Ge4SPoTe2 (space group Fmm2) (+1.6% biaxial strain in the (001) plane) was studied in DFT-HSE06, where its computed energy band gap equals 0.49 eV.
hafnium diselenide (space group R-3m) was studied in r2SCAN+D3(BJ), where its computed energy band gap equals 0.84 eV. In experiments on HfSe2 (CdI2 type, P-3m1), the band gap is 1.13 eV (indirect, optical absorption).